First-principles data

When a two-dimensional crystal of GeSb₂SeTe₃ (space group No. 160) (layer number N = 1) is calculated with PET-OMat-S (machine-learned potential) (remark: doubtful: it includes the strain energy of another functional's geometry), the formation enthalpy is -0.1 eV/atom.
We ran GGA-PBEsol on a two-dimensional crystal of ordered Sn₀.₅Ge₀.₅BiSbTe₄ (remark: doubtful: it includes the strain energy of another functional's geometry) and found that its formation enthalpy is -0.1 eV/atom.